Simulation summary

HSE06 with spin-orbit coupling gives Pb2Sb2Te5 (P-3m1) an E_g,dir − E_g (HSE06+SOC) of 0.05 eV and a HSE06 energy gap without minus with spin-orbit interaction of -0.11 eV. r2SCAN predicts that Ir2CoCr2B4 (Cmmm) has a density ρ of 11.10 g cm⁻³, a cohesive energy per atom of 5.85 eV atom⁻¹ and a density of states at the Fermi level of 0.425 per eV per atom.